Relaxed structures from a DFT study of a regular Si-N bond near the interface of nitrided SiO2 on the polar faces of 4H-SiC

They can include metastable forms and reference structures, such as a clean host or a free molecule. Learned potentials proposed many of the starting structures, and made any amorphous part.

A reaction's end (C83H5N13O62Si122), relaxed in HSE06:
285
Lattice="11.0972 0 0 -0.4268 11.089 0 -0.4669 -0.38 26.8402" pbc="T T T"
C 7.989 0.699 0.56
C 2.031 2.059 0.729
C 3.288 7.29 0.705
C 0.204 7.942 0.693
C 10.13 2.937 0.819
C 6.336 6.516 0.764
N 5.007 1.376 0.948
C 1.214 5.057 0.884
N 8.373 8.785 0.91
N 5.405 9.565 0.891
N 10.544 10.968 0.919
N 7.095 3.606 0.993
N 4.194 4.283 0.996
N 9.247 5.822 1.03
N 2.45 10.247 0.963
Si 9.73 1.131 1.327
Si 5.026 7.853 1.304
Si 1.991 8.548 1.348
Si 10.046 9.285 1.313
Si 7.103 10.005 1.275
Si 1.578 0.322 1.377
Si 6.682 1.901 1.369
Si 3.761 2.587 1.383
Si 0.766 3.33 1.443
Si 2.946 5.515 1.443
Si 8.046 7.075 1.421
Si 4.139 10.757 1.385
Si 8.775 4.134 1.452
Si 5.842 4.776 1.454
Si -0.162 6.247 1.484
C 9.683 1.132 3.228
C 4.992 7.772 3.215
C 1.991 8.495 3.242
C 10.126 9.237 3.223
C 7.128 10.028 3.2
C 1.578 0.378 3.264
C 6.711 1.855 3.257
C 3.713 2.59 3.275
C 0.746 3.332 3.307
C 8.831 4.086 3.316
C 5.856 4.828 3.317
C 2.882 5.564 3.309
C -0.121 6.287 3.333
C 7.977 7.056 3.293
C 4.141 10.732 3.267
Si 6.276 0.139 3.891
Si 3.286 0.868 3.904
Si 0.299 1.603 3.896
Si 8.407 2.351 3.902
Si 5.427 3.088 3.91
Si 2.454 3.829 3.924
Si 10.547 4.559 3.934
Si 7.556 5.328 3.934
Si 4.583 6.062 3.918
Si 1.59 6.786 3.919
Si 9.688 7.537 3.916
Si 6.698 8.297 3.872
Si 3.708 9.005 3.876
Si 0.721 9.737 3.884
Si 8.838 10.485 3.857
C 6.275 0.137 5.789
C 3.289 0.873 5.795
C 0.299 1.606 5.785
C 8.411 2.35 5.792
C 5.432 3.093 5.796
C 2.447 3.834 5.805
C 10.548 4.568 5.81
C 7.556 5.324 5.811
C 4.579 6.063 5.802
C 1.587 6.79 5.806
C 9.686 7.537 5.8
C 6.694 8.282 5.778
C 3.709 9.003 5.781
C 0.726 9.735 5.779
C 8.835 10.479 5.761
Si 1.58 0.369 6.402
Si 9.689 1.109 6.397
Si 6.706 1.859 6.42
Si 3.727 2.6 6.415
Si 0.735 3.334 6.412
Si 8.832 4.083 6.41
Si 5.851 4.823 6.426
Si 2.875 5.563 6.419
Si -0.129 6.304 6.413
Si 7.977 7.05 6.422
Si 4.993 7.784 6.422
Si 2.006 8.513 6.426
Si 10.116 9.258 6.415
Si 7.128 9.998 6.41
Si 4.14 10.728 6.416
C 1.583 0.365 8.28
C 9.688 1.104 8.274
C 6.705 1.863 8.308
C 3.732 2.604 8.291
C 0.735 3.337 8.292
C 8.826 4.09 8.281
C 5.847 4.822 8.312
C 2.877 5.563 8.296
C -0.135 6.31 8.288
C 7.98 7.046 8.313
C 4.991 7.778 8.312
C 2.004 8.512 8.322
C 10.118 9.261 8.307
C 7.125 9.995 8.302
C 4.138 10.727 8.312
Si -0.118 -0.104 8.934
Si 7.985 0.63 8.933
Si 4.996 1.367 8.938
Si 2.034 2.079 8.885
Si 10.091 2.838 8.864
Si 7.13 3.594 8.935
Si 4.143 4.328 8.948
Si 1.163 5.098 8.888
Si 9.267 5.806 8.932
Si 6.271 6.548 8.944
Si 8.411 8.774 8.938
Si 5.419 9.496 8.946
Si 3.287 7.28 8.956
Si 0.29 8.023 8.951
Si 2.428 10.236 8.954
C 2.045 2.069 10.744
C 10.083 2.837 10.711
C 1.164 5.111 10.748
C -0.11 -0.094 10.837
C 7.986 0.636 10.828
C 4.991 1.368 10.831
C 7.137 3.6 10.828
C 9.271 5.803 10.832
C 6.273 6.547 10.838
C 8.413 8.782 10.83
C 5.412 9.486 10.844
C 4.145 4.331 10.855
C 3.278 7.272 10.861
C 0.277 8.02 10.857
C 2.421 10.231 10.863
Si 0.731 3.337 11.138
Si 9.707 1.146 11.433
Si 6.698 1.876 11.436
Si 8.865 4.066 11.435
Si 7.989 7.05 11.431
Si 7.117 10.002 11.45
Si 1.588 0.398 11.499
Si 3.703 2.603 11.458
Si 5.864 4.824 11.476
Si 2.843 5.543 11.488
Si -0.122 6.279 11.486
Si 4.984 7.753 11.491
Si 1.982 8.497 11.483
Si 10.116 9.284 11.471
Si 4.138 10.728 11.457
C 0.732 3.332 12.861
C 9.725 1.175 13.33
C 6.681 1.888 13.304
C 7.997 7.063 13.294
C 7.106 10.013 13.334
C 4.133 10.715 13.346
C 3.686 2.616 13.365
C 8.902 4.052 13.352
C 5.904 4.835 13.39
C 2.822 5.505 13.424
C -0.13 6.255 13.439
C 4.965 7.724 13.412
C 1.964 8.488 13.367
C 10.109 9.317 13.379
C 1.589 0.421 13.485
Si 6.251 0.165 13.938
Si 0.357 1.844 13.885
Si 8.404 2.36 13.92
Si 2.208 3.738 13.877
Si -0.374 4.385 13.89
Si 7.664 5.335 13.916
Si 9.676 7.588 13.949
Si 3.68 8.986 13.923
Si 8.799 10.558 13.939
Si 3.332 0.892 13.998
Si 5.419 3.131 13.985
Si 6.697 8.267 13.963
Si 4.55 5.963 14.052
Si 1.565 6.737 14.079
Si 0.714 9.748 14.061
C 0.735 3.302 15.174
H 6.712 8.263 15.442
O 7.961 5.462 15.528
O 3.481 8.949 15.545
O 3.637 0.975 15.621
O 8.383 2.191 15.559
O 8.545 10.742 15.572
N 6.295 0.416 15.679
N 5.372 3.107 15.746
O 4.547 5.674 15.691
N 9.502 7.789 15.661
N 0.731 9.435 15.806
N 1.634 6.806 15.857
Si 7.914 0.755 16.184
Si 5.053 1.47 16.283
H 0.72 3.273 16.261
Si 2.126 8.45 16.282
Si 8.993 6.331 16.418
Si 5.014 4.497 16.729
O 10.368 5.46 16.674
Si -0.621 8.784 16.689
Si 0.613 6.268 17.17
O 6.129 5.178 17.701
O 8.236 6.764 17.747
O 0.029 7.692 17.713
O 7.898 0.859 17.762
O 3.93 3.932 17.839
O 2.575 8.457 17.81
O 9.774 9.696 17.825
O 4.902 1.518 17.899
H 9.834 3.244 17.909
H 10.203 2.866 18.432
Si 6.89 6.341 18.519
O 1.153 5.665 18.599
O 5.984 7.671 18.697
O 0.308 0.637 18.82
Si 4.003 2.586 18.752
O 2.522 1.986 18.968
Si 10.023 10.472 19.215
Si 7.627 0.381 19.269
O 6.041 10.331 19.328
Si 2.474 8.855 19.355
O 2.097 10.424 19.413
Si 1.736 0.738 19.578
Si 5.547 8.829 19.741
O 9.015 -0.233 19.774
O 7.451 5.791 19.922
Si 0.684 6.377 20.021
O 3.957 8.754 19.971
O 7.417 1.726 20.136
O 10.146 6.205 20.123
O 1.433 7.836 20.078
O 4.626 2.787 20.22
O -0.374 9.821 20.564
Si 8.81 5.508 20.753
O 8.929 3.883 20.881
O 1.407 0.88 21.171
O 6.217 8.449 21.152
Si 7.916 2.699 21.341
O 1.193 5.669 21.392
Si 5.127 2.608 21.742
Si 0.207 10.688 21.831
O 6.545 3.377 21.894
O 5.441 1.072 22.17
O 8.565 6.129 22.215
O 7.617 10.405 22.159
O 8.636 1.825 22.501
Si 6.613 9.2 22.507
O 10.525 0.055 22.777
O 3.99 3.116 22.753
O 1.262 9.929 22.8
Si 8.968 0.322 23.005
Si 1.292 5.777 22.997
O 5.332 9.816 23.263
O 7.339 8.15 23.449
Si 5.29 0.237 23.547
O 1.842 4.367 23.525
Si 7.733 6.601 23.494
O 2.334 6.917 23.46
O 6.403 5.699 23.686
O -0.093 6.105 23.75
O 3.731 0.215 23.883
Si 3.188 3.661 24.032
Si 2.036 10.363 24.161
O 8.616 0.008 24.57
O 4.581 7.315 24.68
O 6.144 0.866 24.792
O 4.197 4.681 24.775
Si 5.291 5.864 24.835
O 8.645 6.53 24.805
Si 2.988 7.524 24.796
O 2.558 9.056 24.927
O 1.516 0.141 25.132
O 2.646 2.544 25.07
Si 10.128 6.044 25.108
O -0.047 2.167 25.231
O 8.28 2.357 25.366
Si 7.605 0.86 25.523
O 9.977 4.467 25.488
Si 1.431 1.659 25.692
Si 9.738 2.908 25.842
O 2.545 6.718 26.14
O -0.297 7.136 26.14
O 6.101 5.876 26.224
H 0.787 4.683 26.635

A reaction's end (C83H5N13O62Si122), relaxed in HSE06:
285
Lattice="11.0972 0 0 -0.4268 11.089 0 -0.4669 -0.38 26.8402" pbc="T T T"
C 8.004 0.713 0.56
C 2.044 2.062 0.723
C 3.299 7.295 0.7
C 0.222 7.945 0.707
C 10.149 2.941 0.822
C 6.345 6.513 0.757
N 5.015 1.367 0.949
C 1.227 5.055 0.882
N 8.385 8.78 0.905
N 5.417 9.56 0.885
N 10.553 10.963 0.913
N 7.104 3.599 0.994
N 4.205 4.276 0.987
N 9.258 5.816 1.03
N 2.46 10.24 0.957
Si 9.744 1.131 1.322
Si 5.037 7.848 1.301
Si 10.056 9.281 1.314
Si 7.115 10.003 1.264
Si 1.588 0.317 1.364
Si 6.689 1.895 1.373
Si 3.771 2.581 1.38
Si 0.781 3.327 1.446
Si 5.852 4.77 1.447
Si 2.958 5.511 1.434
Si 8.055 7.068 1.415
Si 2.002 8.543 1.356
Si 4.148 10.748 1.38
Si 8.785 4.128 1.453
Si -0.151 6.242 1.485
C 9.692 1.117 3.222
C 4.999 7.756 3.21
C 1.999 8.48 3.245
C 10.132 9.221 3.221
C 7.136 10.014 3.192
C 1.585 0.362 3.254
C 6.716 1.839 3.256
C 3.72 2.575 3.27
C 0.755 3.317 3.307
C 8.837 4.07 3.314
C 5.861 4.812 3.311
C 2.89 5.549 3.301
C -0.114 6.269 3.332
C 7.983 7.039 3.287
C 4.147 10.714 3.262
Si 8.844 10.468 3.85
Si 6.282 0.12 3.884
Si 3.292 0.85 3.896
Si 0.307 1.585 3.89
Si 8.413 2.333 3.896
Si 5.432 3.071 3.905
Si 2.461 3.812 3.92
Si 10.553 4.541 3.931
Si 7.561 5.309 3.929
Si 4.589 6.044 3.912
Si 1.597 6.767 3.916
Si 9.693 7.518 3.912
Si 6.704 8.279 3.865
Si 3.715 8.985 3.873
Si 0.727 9.72 3.879
C 6.277 0.105 5.781
C 3.291 0.842 5.787
C 0.303 1.576 5.777
C 8.413 2.319 5.784
C 5.433 3.062 5.79
C 2.449 3.805 5.799
C 10.549 4.537 5.805
C 7.557 5.293 5.806
C 4.58 6.031 5.796
C 1.589 6.758 5.802
C 9.688 7.504 5.795
C 6.695 8.25 5.77
C 3.712 8.97 5.776
C 0.728 9.704 5.773
C 8.837 10.447 5.752
Si 1.582 0.336 6.392
Si 9.692 1.076 6.385
Si 6.707 1.826 6.41
Si 3.728 2.568 6.406
Si 0.736 3.303 6.405
Si 8.833 4.051 6.403
Si 5.851 4.79 6.42
Si 2.876 5.53 6.416
Si -0.128 6.27 6.41
Si 7.978 7.016 6.415
Si 4.994 7.749 6.416
Si 2.008 8.479 6.42
Si 10.117 9.224 6.406
Si 7.129 9.963 6.399
Si 4.141 10.694 6.406
C 1.579 0.319 8.268
C 9.688 1.06 8.259
C 6.702 1.817 8.296
C 3.727 2.561 8.282
C 0.732 3.296 8.285
C 8.823 4.045 8.273
C 5.842 4.777 8.306
C 2.874 5.519 8.293
C -0.136 6.264 8.285
C 7.977 6.998 8.306
C 4.988 7.731 8.306
C 2.001 8.465 8.316
C 10.115 9.215 8.297
C 7.123 9.947 8.288
C 4.135 10.68 8.299
Si 7.985 0.579 8.911
Si 4.99 1.318 8.919
Si 2.027 2.033 8.871
Si 10.088 2.792 8.853
Si 7.125 3.547 8.924
Si 4.138 4.282 8.944
Si 1.161 5.053 8.89
Si 9.264 5.758 8.926
Si 6.267 6.499 8.938
Si 0.286 7.975 8.944
Si 8.407 8.724 8.927
Si 5.416 9.447 8.934
Si 2.423 10.188 8.941
Si -0.55 10.936 8.92
Si 3.284 7.232 8.955
C 2.028 2.011 10.726
C 10.076 2.779 10.7
C 7.986 0.568 10.797
C 4.978 1.306 10.806
C 7.128 3.538 10.815
C 1.162 5.056 10.754
C 9.265 5.743 10.827
C 6.267 6.486 10.833
C 8.405 8.718 10.816
C 5.405 9.423 10.83
C 2.409 10.171 10.847
C -0.549 10.932 10.821
C 4.136 4.271 10.853
C 3.271 7.212 10.863
C 0.268 7.96 10.851
Si 0.722 3.28 11.132
Si 9.698 1.084 11.414
Si 6.694 1.798 11.392
Si 3.683 2.535 11.431
Si 8.855 4.003 11.421
Si 7.982 6.988 11.426
Si 7.112 9.938 11.43
Si 4.128 10.664 11.433
Si 1.573 0.336 11.477
Si 5.855 4.763 11.473
Si 2.843 5.484 11.506
Si -0.131 6.221 11.488
Si 4.978 7.69 11.49
Si 1.972 8.437 11.476
Si 10.104 9.221 11.46
C 0.72 3.27 12.856
C 6.674 1.785 13.24
C 9.71 1.104 13.315
C 3.647 2.526 13.33
C 8.888 3.975 13.335
C 7.985 6.989 13.29
C 7.101 9.936 13.312
C 4.116 10.637 13.315
C 5.892 4.745 13.392
C -0.144 6.189 13.447
C 4.959 7.649 13.411
C 1.946 8.418 13.36
C 10.089 9.245 13.367
C 1.561 0.349 13.45
C 2.826 5.435 13.468
Si 6.237 0.071 13.907
Si 0.339 1.775 13.87
Si 8.376 2.278 13.879
Si 5.386 3.002 13.881
Si 2.194 3.666 13.882
Si -0.392 4.314 13.884
Si 7.655 5.257 13.904
Si 3.667 8.911 13.907
Si 8.785 10.489 13.923
Si 3.299 0.8 13.957
Si 9.657 7.521 13.96
Si 6.688 8.197 13.953
Si 0.69 9.683 14.038
Si 4.568 5.888 14.108
Si 1.551 6.672 14.095
C 0.709 3.225 15.171
H 6.71 8.206 15.432
O 8.289 2.109 15.52
O 7.979 5.382 15.51
O 3.457 8.894 15.525
O 3.559 0.835 15.59
N 5.349 2.845 15.592
O 8.535 10.68 15.561
N 6.263 0.241 15.664
N 9.474 7.739 15.676
O 4.647 5.69 15.759
N 0.694 9.402 15.783
H 6.269 3.1 15.944
N 1.6 6.774 15.876
Si 7.866 0.657 16.163
Si 4.985 1.288 16.233
H 0.69 3.192 16.259
Si 2.091 8.428 16.264
Si 8.952 6.279 16.438
Si 10.439 8.774 16.689
O 10.331 5.434 16.758
H 6.454 4.337 17.114
Si 5.14 4.977 17.161
Si 0.578 6.269 17.204
O 7.838 0.86 17.732
O 8.098 6.676 17.709
O -0.005 7.701 17.726
O 4.855 1.475 17.838
O 2.533 8.495 17.787
O 9.764 9.722 17.822
O 4.063 4.005 17.931
O 5.475 6.167 18.228
O 1.152 5.72 18.639
Si 4.05 2.591 18.725
Si 6.859 6.832 18.711
O 0.305 0.701 18.763
O 6.504 8.398 18.841
O 2.529 2.073 18.915
Si 10.014 10.547 19.187
Si 7.657 0.602 19.305
Si 2.508 8.949 19.313
O 2.104 10.511 19.366
Si 1.734 0.823 19.522
O 5.939 10.779 19.645
O 9.015 -0.116 19.751
O 4.024 8.888 19.84
Si 5.592 9.216 19.886
O 7.601 2.03 20.035
Si 0.713 6.496 20.036
O 7.455 6.171 20.056
O 10.169 6.427 20.142
O 1.505 7.931 20.09
O 4.686 2.68 20.203
O -0.385 9.914 20.547
Si 8.832 5.777 20.808
O 8.922 4.152 20.915
O 1.406 0.972 21.115
Si 7.96 2.92 21.337
O 6.036 8.686 21.339
O 1.19 5.755 21.398
Si 5.157 2.646 21.741
Si 0.631 -0.293 21.801
O 6.534 3.494 21.869
O 7.624 10.545 22.171
O 5.538 1.155 22.261
O 8.66 6.35 22.294
O 8.666 1.995 22.473
Si 6.63 9.371 22.649
O 3.977 3.15 22.709
O 10.532 0.195 22.751
O 1.263 10.035 22.769
Si 8.978 0.486 22.986
Si 1.304 5.839 23
O 1.851 4.42 23.508
O 2.356 6.97 23.459
O 7.401 8.302 23.532
O 5.432 9.973 23.534
Si 7.775 6.749 23.557
Si 5.309 0.381 23.662
O 6.448 5.829 23.678
O -0.074 6.163 23.765
O 3.73 0.309 23.876
Si 3.198 3.708 24.002
Si 2.046 10.433 24.136
O 8.592 0.158 24.544
O 4.232 4.729 24.714
O 4.598 7.371 24.693
Si 5.314 5.921 24.816
Si 3.004 7.584 24.794
O 6.107 1.073 24.905
O 8.666 6.606 24.876
O 2.576 9.12 24.886
O 1.521 0.188 25.122
O 2.655 2.603 25.059
Si 10.153 6.094 25.123
O -0.031 2.218 25.228
O 8.287 2.464 25.394
O 10.008 4.519 25.497
Si 7.603 0.972 25.551
Si 1.446 1.704 25.684
Si 9.764 2.963 25.855
O 2.555 6.768 26.131
O 6.106 5.884 26.215
O -0.248 7.164 26.155
H 0.796 4.679 26.633
